First-principles data

LDA run on SrSnPb2 [P4/mmm], at 0.5 GPa (remark: doubtful) finished: average DOS within approximately ±0.2 eV of the Fermi level = 0.399 states/eV per atom, average electron speed at the Fermi level = 4.655 10⁵ m/s